DFT results

formula, system, theory, remark, result
"Ru(0001), with a quarter layer of O in hcp hollows (2×2)", "band of the skeletal bend at CH bonded to two C and Pt (mixed with the skeletal bend at C bonded to three C and Pt; the lower in wavenumber of 2 such; one mode per cell) at the reacting site after the step Pt(MeCp)Me3 → Pt(MeCp)Me2* + Me*, 1.0 nm² cell", rev-vdW-DF2, not checked against measurements; the product may have lower forms, "infrared intensity (per cell, field normal to the surface) 3.8 km/mol"
α-cristobalite SiO2(101) with 4.9 single silanols per nm², "band of the bend of OH bonded to Si (mixed with the Si-O stretch of OH bonded to Si; motion of the slab's own bonds; the lower in wavenumber of 2 such; one mode per cell) at the reacting site before the step In-O-H* + HfCl4 → In-O-HfCl3* + HCl (earlier: InMe3 binds at O-H and loses Me as CH4, then H2O replaces the grafted group's Me with OH, releasing CH4 (twice)), 1.6 nm² cell", GGA-PBEsol, "not checked against measurements; rough, from few k-points", "infrared intensity (per cell, summed over both in-plane directions) 18 km/mol"
Si(110) with adsorbed H covering the rest of the surface, "band of the symmetric Sn-H stretch of SnH3 bonded to Si (one mode per cell) at the reacting site after the step SnH4(g) → SnH3* + H* (at two bonded surface atoms (bare Si and bare Si)), 1.3 nm² cell", GGA-PBEsol, not checked against measurements; the product may have lower forms, "infrared intensity (per cell, field normal to the surface) 53 km/mol"
β-Si3N4(0001) functionalized with NH2 at 6.0/nm² and NH at 6.0/nm², "band of the torsion of NH2 bonded to Hf (2 modes per cell) at the reacting site after the step N-H* + N-Hf(NH2)3* → (N)2Hf(NH2)2* + NH3 (earlier: HfCl4 binds at N-H and loses Cl as HCl, then NH3 replaces the grafted group's Cl with NH2, releasing HCl (three times)), 1.5 nm² cell", rev-vdW-DF2, "not checked against measurements; the product may have lower forms; less sure, as it couples to atoms that were held", "infrared intensity (per cell, field normal to the surface) 0.8 km/mol"